DFT results

With r2SCAN+rVV10, we obtain for Ca$_{2}$ReO$_{5}$(CN) in P1 a formation energy from the elements of -1.9 eV per atom.
With r²SCAN, we obtain for Y$_{2}$Sc$_{2}$Ge$_{2}$C in I4/mmm a formation energy from the elements of -1.0 eV per atom.
Calculations on HgICl in Cmc2$_{1}$ with r2SCAN+rVV10 yield a formation energy from the elements of -0.6 eV per atom.
Calculations on Au3TlSi in Amm2 with r²SCAN yield a formation energy from the elements of -0.1 eV per atom.
With r2SCAN+rVV10, we obtain for NaZnPS$_{4}$ in I-4 a formation energy from the elements of -0.8 eV per atom.
Calculations on TaNi$_{2}$TeSe in Pnma with r2SCAN+rVV10 yield a formation energy from the elements of -0.5 eV per atom.
With r²SCAN, we obtain for Ba2Nb2O7 in Cmc21 a formation energy from the elements of -3.2 eV per atom.
Calculations on LuZn$_{2}$In$_{2}$ in I4/mmm with GGA-PBE yield a formation energy from the elements of -0.2 eV per atom.
Calculations on NiAs-type titanium monoselenide in P6$_{3}$/mmc (non-spin-polarized) with r²SCAN yield a formation energy from the elements of -1.0 eV per atom. Measurements on TiSe (phase not stated) find a formation enthalpy of -222 kJ/mol (298.15 K, provisional value, uncertainty 42 kJ/mol, phase homogeneity range uncertain, calorimetry).
With r2SCAN+rVV10, we obtain for TlAu$_{3}$S$_{2}$ in P-3m1 a formation energy from the elements of -0.1 eV per atom.
Calculations on AgTaO3 in P4/mbm with r²SCAN yield a formation energy from the elements of -2.2 eV per atom.
Calculations on KBiS$_{2}$ (potassium bismuth sulfide) in C2/c with r2SCAN+rVV10 yield a formation energy from the elements of -0.9 eV per atom.